thermal ALD of TiAl on Al-terminated γ-TiAl(110) from Ti(CH3)Cl3, then Al(CH3CH(CH2)CH3)3 (doses: 10 Pa for 2 s then 100 Pa for 10 s, with 5 s purges) was studied in a mean-field microkinetic model on r²SCAN+rVV10//rev-vdW-DF2 (worse than guessing on published processes) (remark: this model missed its lab check; growth from the precursor alone may be false; the model has no sink for the precursor's carbon, so any that stays limits growth; saturation is unsure, as dense layers rebuild the surface; the slab's lower magnetic state isn't used; no growth of TiAl, with solid TiC favoured; that may be false, as this functional puts deposition too far uphill; not yet steady), where its net Al atom uptake per ALD cycle at 100 °C equals 0.00 atoms/nm² and its net Ti atom uptake per ALD cycle at 100 °C equals 0.0053 atoms/nm².
Within a mean-field microkinetic model on rev-vdW-DF2 (worse than guessing on published processes), thermal ALD of CoAl on Al/Co-terminated CoAl(110) using CoH(PF<sub>3</sub>)<sub>4</sub> and then Al(C<sub>2</sub>H<sub>5</sub>)<sub>3</sub> (doses: 10 Pa for 2 s then 100 Pa for 10 s, with 5 s purges) (remark: this model missed its lab check; growth from the precursor alone may be false; no growth of CoAl, with solid AlF3 favoured; that may be false, as this functional puts deposition too far uphill; not yet steady) is found to have a net Al atom uptake per ALD cycle at 200 °C of 0.00 atoms/nm² and a net Co atom uptake per ALD cycle at 200 °C of 0.0084 atoms/nm².